Simulation summary

When a sheet of Sn2GeTe6 is calculated with r²SCAN, the mean nearest-neighbour distance is 2.884 angstrom, the distance between the outermost atomic planes is 3.564 angstrom, the cell length a is 4.007 angstrom, the b-axis lattice constant is 21.03 angstrom and the average distance from Te to its 3 nearest neighbors is 2.907 angstrom.
We ran r²SCAN on the (110) surface of chalcopyrite CuAlS2 (I-42d) (7.4 Å film) and found that its mean nearest-neighbour distance is 2.214 angstrom, its film thickness (nucleus to nucleus) is 6.304 angstrom and its minimum nearest-neighbour distance is 2.150 angstrom.
When the (100) surface of VWN2 (Imm2) (7.1 Å film) is calculated with PBE, the mean nearest-neighbour distance is 2.053 angstrom, the film thickness (nucleus to nucleus) is 5.460 angstrom and the minimum nearest-neighbour distance is 1.975 angstrom.
We ran PBEsol on the (001) surface of rock-salt ZrN (Fm-3m) (11.4 Å film) and found that its mean nearest-neighbour distance is 2.231 angstrom, its film thickness (nucleus to nucleus) is 9.224 angstrom and its minimum nearest-neighbour distance is 2.166 angstrom.
When the (11-20) surface of NiCoO₂ (#166) (4.2 Å film) is calculated with PBEsol, the mean nearest-neighbour distance is 1.781 angstrom, the film thickness (nucleus to nucleus) is 2.712 angstrom and the minimum nearest-neighbour distance is 1.761 angstrom.
When the (010) surface of ordered W₀.₅Mo₀.₅Si₂ (#11) (6.8 Å film) is calculated with PBE, the mean nearest-neighbour distance is 2.559 angstrom, the film thickness (nucleus to nucleus) is 4.615 angstrom and the minimum nearest-neighbour distance is 2.524 angstrom.
When the (10-10) surface of anti-CdI2-type dititanium oxide (#164) (12.8 Å film) is calculated with PBEsol, the mean nearest-neighbour distance is 2.064 angstrom, the film thickness (nucleus to nucleus) is 11.51 angstrom and the minimum nearest-neighbour distance is 1.979 angstrom.
We ran LDA on the (110) surface of TmZn (Pm-3m) (4.9 Å film) and found that its mean nearest-neighbour distance is 2.857 angstrom, its film thickness (nucleus to nucleus) is 2.543 angstrom and its minimum nearest-neighbour distance is 2.857 angstrom.